Calculated properties

Within DFT-PBE, NiAs2 (space group C2/c) (remark: doubtful: it includes the strain energy of another functional's geometry) is found to have a heat of formation of -0.1 eV/atom.